{"compound": "amorphous In-Ga oxide (In:Ga = 1:1)", "system": "O atom (neighbours Ga at 2.02 Å (which has 5 O), In at 2.07 Å (5 O), In at 2.10 Å (5 O)), defect-free, quenched sample 1, 1 eV broadening, energy scale calibrated to ZnO's measured peak", "method": "LAK with a full core hole on r2SCAN geometries", "remark": "such values missed their lab check; a learned potential made the glass", "photon energy at which the O K-edge absorption cross section first reaches 0.25 Mb [eV]": 530.83, "O K-edge XAS centroid (528–548 eV) [eV]": 538.43, "photon energy of the 1st of 4 absorption maxima at the oxygen K edge [eV]": 533.2, "position of the 2nd of 4 oxygen K-edge absorption peaks [eV]": 535.2, "photon energy at the 3rd of 4 O K-edge absorption maxima [eV]": 537.6, "energy position of peak 4 of 4 in the O K-edge X-ray absorption near-edge structure [eV]": 542.3}
{"compound": "non-crystalline In–Ga–Zn oxide with [In]:[Ga]:[Zn] = 2:1:2", "system": "O atom (of those within 4 Å) whose 1s level changes most at an O vacancy (charge +2)", "method": "r2SCAN with a full core hole", "remark": "such values missed their lab check; a learned potential made the glass; some sites include a lasting rearrangement of the glass", "O K-edge onset (σ = 0.25 Mb, 1 eV broadening, calibrated to expt. ZnO peak, avg. of 16 sites) [eV]": 531.60, "O K-edge onset (σ = 0.25 Mb, 1 eV broadening, calibrated to expt. ZnO peak, min. of 16 sites) [eV]": 530.20, "O K-edge XANES onset energy (maximum across 16 sites, 0.25 Mb cross-section criterion, 1 eV broadening, energy scale aligned with the measured ZnO peak) [eV]": 532.36, "standard deviation (1σ) of the O K-edge absorption onset over 16 sites [eV]": 0.55, "normalized first moment of the O K-edge absorption spectrum over 528–548 eV (1 eV broadening, calibrated to the measured ZnO peak, 16-site average) [eV]": 538.42, "center of gravity of the O K-edge absorption spectrum between 528 and 548 eV (broadened by 1 eV, calibrated against the measured peak of ZnO, lowest of 16 sites) [eV]": 538.09}
{"compound": "amorphous InZnO_x (In/Zn = 1/3)", "system": "O atom (neighbours Zn at 1.89 Å (which has 4 O), Zn at 1.98 Å (5 O), In at 2.13 Å (6 O), In at 2.22 Å (4 O); 3.19 Å from the defect) at an O vacancy (charge 0; the missing O was bonded to 2 In and 2 Zn; nearest metals Zn at 1.5 Å, In at 1.9 Å, In at 2.4 Å, Zn at 2.6 Å and Zn at 3.0 Å), 1 eV broadening, energy scale calibrated to ZnO's measured peak", "method": "r2SCAN with a full core hole", "remark": "such values missed their lab check; a learned potential made the glass; it may ionize in a larger cell; includes a lasting rearrangement of the glass", "photon energy at which the O K-edge absorption cross section first reaches 0.25 Mb [eV]": 531.68, "O K-edge XAS centroid (528–548 eV) [eV]": 538.67, "photon energy of the 1st of 2 absorption maxima at the oxygen K edge [eV]": 537.9, "position of the 2nd of 2 oxygen K-edge absorption peaks [eV]": 545.6}
{"compound": "InGaZnO4 (amorphous, low density, 4.75 g/cm³)", "system": "hydroxyl's O at interstitial H (charge +1)", "method": "LAK with a full core hole on r2SCAN geometries", "remark": "such values missed their lab check; a learned potential made the glass; some sites include a lasting rearrangement of the glass", "O K-edge onset (σ = 0.25 Mb, 1 eV broadening, calibrated to expt. ZnO peak, avg. of 16 sites) [eV]": 533.13, "O K-edge onset (σ = 0.25 Mb, 1 eV broadening, calibrated to expt. ZnO peak, min. of 16 sites) [eV]": 532.19, "O K-edge XANES onset energy (maximum across 16 sites, 0.25 Mb cross-section criterion, 1 eV broadening, energy scale aligned with the measured ZnO peak) [eV]": 534.00, "standard deviation (1σ) of the O K-edge absorption onset over 16 sites [eV]": 0.46, "mean O K-edge absorption onset over the 3 sites bonded to 2 In (cross-section threshold 0.25 Mb, 1 eV broadening, calibrated to the measured ZnO peak) [eV]": 532.66, "photon energy at which the O K-edge cross-section first reaches 0.25 Mb, averaged over the 3 sites bonded to 2 In and 1 Zn (1 eV broadening, calibrated to the measured ZnO peak) [eV]": 532.99}
{"compound": "non-crystalline In–Ga–Zn oxide with [In]:[Ga]:[Zn] = 4:1:1", "system": "O atom (neighbours Ga at 1.84 Å (which has 5 O), In at 2.06 Å (6 O), In at 2.17 Å (6 O)), defect-free, quenched sample 2, 1 eV broadening, energy scale calibrated to ZnO's measured peak", "method": "LAK with a full core hole on r2SCAN geometries", "remark": "such values missed their lab check; a learned potential made the glass", "photon energy at which the O K-edge absorption cross section first reaches 0.25 Mb [eV]": 532.02, "O K-edge XAS centroid (528–548 eV) [eV]": 538.47, "photon energy of the 1st of 3 absorption maxima at the oxygen K edge [eV]": 534.6, "position of the 2nd of 3 oxygen K-edge absorption peaks [eV]": 536.9, "photon energy at the 3rd of 3 O K-edge absorption maxima [eV]": 547.1}
{"compound": "amorphous InGaO_x (In/Ga = 3/1)", "system": "O atom (neighbours Ga at 1.83 Å (which has 4 O), In at 2.09 Å (5 O), In at 2.15 Å (5 O); 3.02 Å from the defect) at an O vacancy (charge 0; the missing O was bonded to 3 In and 1 Ga; nearest metals Ga at 1.5 Å, In at 1.8 Å, In at 2.4 Å, In at 3.3 Å and Ga at 3.3 Å), 1 eV broadening, energy scale calibrated to ZnO's measured peak", "method": "LAK with a full core hole on r2SCAN geometries", "remark": "such values missed their lab check; a learned potential made the glass", "photon energy at which the O K-edge absorption cross section first reaches 0.25 Mb [eV]": 531.51, "O K-edge XAS centroid (528–548 eV) [eV]": 538.27, "photon energy of the 1st of 2 absorption maxima at the oxygen K edge [eV]": 534.1, "position of the 2nd of 2 oxygen K-edge absorption peaks [eV]": 537.1}
{"compound": "amorphous In-Ga-Zn oxide (In:Ga:Zn = 10:1:1)", "system": "O atom (neighbours In at 2.15 Å (which has 6 O), In at 2.22 Å (6 O), In at 2.26 Å (6 O), In at 2.34 Å (5 O); 3.87 Å from the defect) at an O vacancy (charge +2; the missing O was bonded to 3 In and 1 Zn; nearest metals In at 2.5 Å, In at 2.5 Å, In at 2.6 Å, Zn at 2.7 Å and In at 3.3 Å), 1 eV broadening, energy scale calibrated to ZnO's measured peak", "method": "r2SCAN with half a core hole", "remark": "such values missed their lab check; a learned potential made the glass", "photon energy at which the O K-edge absorption cross section first reaches 0.25 Mb [eV]": 531.41, "O K-edge XAS centroid (528–548 eV) [eV]": 537.93, "photon energy of the 1st of 3 absorption maxima at the oxygen K edge [eV]": 533.5, "position of the 2nd of 3 oxygen K-edge absorption peaks [eV]": 538.1, "photon energy at the 3rd of 3 O K-edge absorption maxima [eV]": 545.9}
{"compound": "amorphous In-Ga-Zn oxide (In:Ga:Zn = 1:2:1)", "system": "O atom (neighbours Ga at 1.84 Å (which has 4 O), Ga at 1.93 Å (5 O), In at 2.10 Å (5 O), Zn at 2.30 Å (5 O)), defect-free, quenched sample 1, 1 eV broadening, energy scale calibrated to ZnO's measured peak", "method": "r2SCAN with a full core hole", "remark": "such values missed their lab check; a learned potential made the glass", "photon energy at which the O K-edge absorption cross section first reaches 0.25 Mb [eV]": 532.80, "O K-edge XAS centroid (528–548 eV) [eV]": 538.75, "photon energy of the 1st of 2 absorption maxima at the oxygen K edge [eV]": 534.9, "position of the 2nd of 2 oxygen K-edge absorption peaks [eV]": 537.5}
{"compound": "non-crystalline In–Ga–Zn oxide with [In]:[Ga]:[Zn] = 1:1:4", "system": "O atom (of a hydroxyl; neighbours Ga at 1.94 Å (which has 5 O), Zn at 2.03 Å (4 O); H at 0.968 Å; 0.97 Å from the defect) at interstitial H (charge +1; as a hydroxyl; nearest metals Ga at 2.5 Å, Zn at 2.5 Å, Zn at 2.6 Å, Zn at 2.7 Å and In at 2.8 Å), 1 eV broadening, energy scale calibrated to ZnO's measured peak", "method": "r2SCAN with half a core hole", "remark": "such values missed their lab check; a learned potential made the glass", "photon energy at which the O K-edge absorption cross section first reaches 0.25 Mb [eV]": 533.84, "O K-edge XAS centroid (528–548 eV) [eV]": 540.35, "photon energy of the 1st of 4 absorption maxima at the oxygen K edge [eV]": 536.6, "position of the 2nd of 4 oxygen K-edge absorption peaks [eV]": 538.6, "photon energy at the 3rd of 4 O K-edge absorption maxima [eV]": 541.7, "energy position of peak 4 of 4 in the O K-edge X-ray absorption near-edge structure [eV]": 543.9}
{"compound": "non-crystalline In–Ga–Zn oxide with [In]:[Ga]:[Zn] = 5:1:3", "system": "O atom (neighbours Ga at 1.84 Å (which has 4 O), In at 2.09 Å (5 O), In at 2.14 Å (6 O)), defect-free, quenched sample 2, 1 eV broadening, energy scale calibrated to ZnO's measured peak", "method": "LAK with a full core hole on r2SCAN geometries", "remark": "such values missed their lab check; a learned potential made the glass", "photon energy at which the O K-edge absorption cross section first reaches 0.25 Mb [eV]": 532.23, "O K-edge XAS centroid (528–548 eV) [eV]": 538.02, "photon energy of the 1st of 3 absorption maxima at the oxygen K edge [eV]": 534.2, "position of the 2nd of 3 oxygen K-edge absorption peaks [eV]": 536.7, "photon energy at the 3rd of 3 O K-edge absorption maxima [eV]": 539.9}
{"compound": "amorphous InZnO_x (In/Zn = 1/1)", "system": "O atom (neighbours In at 2.07 Å (which has 5 O), In at 2.09 Å (5 O), Zn at 2.27 Å (5 O)), defect-free, quenched sample 3, 1 eV broadening, energy scale calibrated to ZnO's measured peak", "method": "LAK with a full core hole on r2SCAN geometries", "remark": "such values missed their lab check; a learned potential made the glass", "photon energy at which the O K-edge absorption cross section first reaches 0.25 Mb [eV]": 530.74, "O K-edge XAS centroid (528–548 eV) [eV]": 538.13, "photon energy of the 1st of 4 absorption maxima at the oxygen K edge [eV]": 532.2, "position of the 2nd of 4 oxygen K-edge absorption peaks [eV]": 535.3, "photon energy at the 3rd of 4 O K-edge absorption maxima [eV]": 539.3, "energy position of peak 4 of 4 in the O K-edge X-ray absorption near-edge structure [eV]": 544.6}
{"compound": "non-crystalline In–Ga–Zn oxide with [In]:[Ga]:[Zn] = 3:1:2", "system": "O atom (neighbours In at 2.06 Å (which has 4 O), In at 2.07 Å (5 O), In at 2.17 Å (5 O); 2.08 Å from the defect) at an O vacancy (charge +2; the missing O was bonded to 2 In and 1 Ga; nearest metals In at 2.3 Å, In at 2.4 Å, Ga at 2.6 Å, Zn at 3.4 Å and Ga at 3.5 Å), 1 eV broadening, energy scale calibrated to ZnO's measured peak", "method": "LAK with a full core hole on r2SCAN geometries", "remark": "such values missed their lab check; a learned potential made the glass", "photon energy at which the O K-edge absorption cross section first reaches 0.25 Mb [eV]": 530.40, "O K-edge XAS centroid (528–548 eV) [eV]": 538.28, "photon energy of the 1st of 2 absorption maxima at the oxygen K edge [eV]": 533.3, "position of the 2nd of 2 oxygen K-edge absorption peaks [eV]": 536.1}
{"compound": "a-Ga2O3", "system": "O atom (neighbours Ga at 1.97 Å (which has 4 O), Ga at 2.00 Å (5 O), Ga at 2.03 Å (5 O), Ga at 2.24 Å (5 O)), defect-free, quenched sample 2, 1 eV broadening, energy scale calibrated to ZnO's measured peak", "method": "LAK with a full core hole on r2SCAN geometries", "remark": "such values missed their lab check; a learned potential made the glass", "photon energy at which the O K-edge absorption cross section first reaches 0.25 Mb [eV]": 532.61, "O K-edge XAS centroid (528–548 eV) [eV]": 538.68, "photon energy of the 1st of 4 absorption maxima at the oxygen K edge [eV]": 533.9, "position of the 2nd of 4 oxygen K-edge absorption peaks [eV]": 536.0, "photon energy at the 3rd of 4 O K-edge absorption maxima [eV]": 538.4, "energy position of peak 4 of 4 in the O K-edge X-ray absorption near-edge structure [eV]": 541.0}
{"compound": "non-crystalline In–Ga–Zn oxide with [In]:[Ga]:[Zn] = 3:1:1", "system": "O atom (neighbours Ga at 1.84 Å (which has 4 O), In at 2.08 Å (5 O), In at 2.16 Å (6 O)), defect-free, quenched sample 4, 1 eV broadening, energy scale calibrated to ZnO's measured peak", "method": "r2SCAN with half a core hole", "remark": "such values missed their lab check; a learned potential made the glass", "photon energy at which the O K-edge absorption cross section first reaches 0.25 Mb [eV]": 531.54, "O K-edge XAS centroid (528–548 eV) [eV]": 538.63, "photon energy of the 1st of 3 absorption maxima at the oxygen K edge [eV]": 534.2, "position of the 2nd of 3 oxygen K-edge absorption peaks [eV]": 538.8, "photon energy at the 3rd of 3 O K-edge absorption maxima [eV]": 541.4}
{"compound": "non-crystalline In–Ga–Zn oxide with [In]:[Ga]:[Zn] = 1:3:2", "system": "mean spectrum of 8 random O atoms, defect-free, quenched sample 3, 1 eV broadening, energy scale calibrated to ZnO's measured peak", "method": "r2SCAN with half a core hole", "remark": "such values missed their lab check; a learned potential made the glass", "photon energy at which the O K-edge absorption cross section first reaches 0.25 Mb [eV]": 531.99, "O K-edge XAS centroid (528–548 eV) [eV]": 538.92, "photon energy of the 1st of 3 absorption maxima at the oxygen K edge [eV]": 534.8, "position of the 2nd of 3 oxygen K-edge absorption peaks [eV]": 537.4, "photon energy at the 3rd of 3 O K-edge absorption maxima [eV]": 540.6}
{"compound": "a-In2O3", "system": "O atom (neighbours In at 2.12 Å (which has 5 O), In at 2.15 Å (6 O), In at 2.19 Å (5 O), In at 2.20 Å (5 O)), defect-free, quenched sample 4, 1 eV broadening, energy scale calibrated to ZnO's measured peak", "method": "r2SCAN with a full core hole", "remark": "such values missed their lab check; a learned potential made the glass", "photon energy at which the O K-edge absorption cross section first reaches 0.25 Mb [eV]": 531.86, "O K-edge XAS centroid (528–548 eV) [eV]": 538.56, "photon energy of the 1st of 3 absorption maxima at the oxygen K edge [eV]": 533.6, "position of the 2nd of 3 oxygen K-edge absorption peaks [eV]": 536.0, "photon energy at the 3rd of 3 O K-edge absorption maxima [eV]": 539.0}
{"compound": "non-crystalline In–Ga–Zn oxide with [In]:[Ga]:[Zn] = 1:3:6", "system": "O atom (neighbours Ga at 1.84 Å (which has 4 O), Ga at 1.87 Å (4 O), Zn at 2.01 Å (5 O)), defect-free, quenched sample 1, 1 eV broadening, energy scale calibrated to ZnO's measured peak", "method": "LAK with a full core hole on r2SCAN geometries", "remark": "such values missed their lab check; a learned potential made the glass", "photon energy at which the O K-edge absorption cross section first reaches 0.25 Mb [eV]": 532.25, "O K-edge XAS centroid (528–548 eV) [eV]": 538.73, "photon energy of the 1st of 4 absorption maxima at the oxygen K edge [eV]": 534.5, "position of the 2nd of 4 oxygen K-edge absorption peaks [eV]": 537.2, "photon energy at the 3rd of 4 O K-edge absorption maxima [eV]": 539.6, "energy position of peak 4 of 4 in the O K-edge X-ray absorption near-edge structure [eV]": 543.3}
{"compound": "non-crystalline In–Ga–Zn oxide with [In]:[Ga]:[Zn] = 2:1:1", "system": "O atom (of a hydroxyl; neighbours In at 2.18 Å (which has 5 O), In at 2.28 Å (6 O), In at 2.38 Å (5 O); H at 0.977 Å; 0.98 Å from the defect) at interstitial H (charge +1; as a hydroxyl; nearest metals In at 2.6 Å, Ga at 2.6 Å, In at 2.7 Å, Ga at 2.8 Å and In at 2.8 Å), 1 eV broadening, energy scale calibrated to ZnO's measured peak", "method": "LAK with a full core hole on r2SCAN geometries", "remark": "such values missed their lab check; a learned potential made the glass", "photon energy at which the O K-edge absorption cross section first reaches 0.25 Mb [eV]": 533.62, "O K-edge XAS centroid (528–548 eV) [eV]": 539.15, "photon energy of the 1st of 3 absorption maxima at the oxygen K edge [eV]": 535.8, "position of the 2nd of 3 oxygen K-edge absorption peaks [eV]": 539.6, "photon energy at the 3rd of 3 O K-edge absorption maxima [eV]": 544.7}
{"compound": "non-crystalline In–Ga–Zn oxide with [In]:[Ga]:[Zn] = 1:1:2", "system": "O atom (neighbours Ga at 1.80 Å (which has 4 O), Ga at 1.84 Å (4 O), Zn at 2.07 Å (4 O)), defect-free, quenched sample 2, 1 eV broadening, energy scale calibrated to ZnO's measured peak", "method": "LAK with a full core hole on r2SCAN geometries", "remark": "such values missed their lab check; a learned potential made the glass", "photon energy at which the O K-edge absorption cross section first reaches 0.25 Mb [eV]": 532.53, "O K-edge XAS centroid (528–548 eV) [eV]": 538.54, "photon energy of the 1st of 2 absorption maxima at the oxygen K edge [eV]": 536.3, "position of the 2nd of 2 oxygen K-edge absorption peaks [eV]": 539.5}